zirconium platinum silicide ZrPt₇Si₂ (I4/mmm), (100) face, 7.9 Å film; r2SCAN; surface energy per unit area 2.03 J m-2
In₅Sn intermetallic (R32), (101̄0) face, 8.2 Å film; PBEsol; surface energy per unit area 0.46 J m-2
gallium aluminum phosphide Ga₂AlP₃ (Cm), neutral V(Al) (site 1 of 2), 36-atom cell; MS1; net spin magnetisation per cell 3 μB; max. atomic spin moment m_s 0.290 μB
CuAgAl₂STe₃ (P1); MACE-MPA-0 (machine-learned potential); mean atomic volume 27.3 Å^3/atom
magnesium titanium tantalum oxide MgTiTa₂O₈ (C2), neutral V(Ta) (8-fold site), 48-atom cell, from the pure elements; WC (remark: doubtful: it includes the strain energy of another functional's geometry); E_form 16.72 eV
titanium tantalum germanide Ti₄TaGe₃ (I4/mcm), neutral V(Ti), 32-atom cell, from the pure elements; r2SCAN; E_form 2.60 eV
Rb₂TeBr₄I₂ (I4/m); PET-MAD-S 1.6 (machine-learned potential); ΔH_f -1.23 eV atom⁻¹
W₂HfTiSi₂Ge₆ (C2); r2SCAN; reflectance at 589 nm 52.46 %; refractive index n (λ = 589 nm) 4.283; Im(ñ) at 589 nm 2.852; refractive index n (λ = 193 nm) 1.938; Im(ñ) at 193 nm 3.343
ScAu₅ intermetallic (P6̄2m); PBEsol; ΔH_f -0.42 eV atom⁻¹
Ti3Rh2Au (P4/mmm), Nb substituting for Ti (next to 8 Rh and 4 Ti), 1 in 12; rev-vdW-DF2; density of states within about 0.4 eV of the Fermi energy 1.207 states/eV per atom; spin polarization near the Fermi level 3.13 %; max. atomic spin moment m_s 0.322 μB
LiBa4Ta3O12 (Im-3m), neutral Ta vacancy, 40-atom cell, from the pure elements; HSE06 (remark: doubtful: it includes the strain energy of another functional's geometry); E_form 18.25 eV
PtTa2S6 (C2/m), P substituting for S (site 1 of 3), 1 in 18; r²SCAN+D3(BJ); energy of substitution 1.79 eV